Q: What does rev-vdW-DF2 give for an ordered monolayer of the amine C18H39N (R-NH2 → RNH2*, R = octadecyl) on (0001) face of bare ruthenium (5.29 molecules/nm², 1 per cell) (remark: this kind of calculation missed its lab check; such changes were mostly too negative)?
A: The change in work function on coating is -3.21 eV.

Q: What does optB88-vdW on rev-vdW-DF2 geometries give for an ordered monolayer of the alkene C8H8 (C-H* + R-CH=CH2 → C-CH2CH2R*, R = phenyl) on H-terminated diamond(111), with one H on each top C atom (5.21 molecules/nm², 2 per cell) (remark: this kind of calculation missed its lab check; such changes were mostly too negative)?
A: The change in work function on coating (the step in the vacuum level, with no band bending) is -0.29 eV.

Q: What does rev-vdW-DF2 give for an ordered monolayer of the sulfonic acid C18H38O3S (R-SO3H → RSO3* + H*, R = octadecyl, H* on a surface anion) on bare hexagonal La2O3(0001) (4.99 molecules per nm², 2 per cell) (remark: this kind of calculation missed its lab check; such changes were mostly too negative; includes a rearrangement of the surface)?
A: The change in work function on coating (the step in the vacuum level, with no band bending) is -0.11 eV.

Q: What does optB88-vdW on rev-vdW-DF2 geometries give for an ordered monolayer of the phosphonic acid C6H7O3P (R-PO(OH)2 → RPO3H* + H*, R = phenyl, H* on a surface anion) on bare tetragonal SrTiO3(001), TiO2-ended (3.3 molecules per nm², 1 per cell) (remark: this kind of calculation missed its lab check; such changes were mostly too negative)?
A: The change in work function on coating (the step in the vacuum level, with no band bending) is -1.12 eV.